Calculated properties

compound  space group  system  method  remark  substitution energy E_sub [eV]
BaCu2GeSe4  P3121  substitutional lead on the copper site, substitution level 1/6  SevenNet-l3i5 (machine-learned potential)  -  0.1
ST12 germanium  -  substitutional magnesium (site 1 of 2), substitution level 1/48  vdW-DF  doubtful: it includes the strain energy of another functional's geometry  0.7
YB6 (yttrium hexaboride)  Pm-3m  substitutional bismuth on the yttrium site, substitution level 1/8  r2SCAN+SOC  -  6.1
ordered In0.5Al0.5P0.25Sb0.75  P1  substitutional bismuth on the antimony site (site 2 of 3), substitution level 1/12  DFT-HSE06  doubtful: it includes the strain energy of another functional's geometry  0.5
Nb3B2  P4/mbm  substitutional cadmium on the niobium site (12-fold site), substitution level 1/18  r2SCAN+rVV10  -  2.0
ordered PbS0.4Se0.4Te0.2  Cm  substitutional tin on the lead site (next to 3 S and 3 Se), substitution level 1/15  DFT-PBEsol  -  0.2
Ti2Sn  P63/mmc  substitutional silicon on the tin site, substitution level 1/12  DFT-r2SCAN  -  -0.6
La5Ru2Sn  Fmmm  Y substituting for La (4-fold site), 1 in 20  DFT-PBEsol  -  0.0